[r2SCAN] La2SeS [R-3m]: net magnetic moment = 0.00 μB per atom
[r2SCAN] Hf4C2N [C2/m, No. 12]: net magnetic moment = 0.00 μB per atom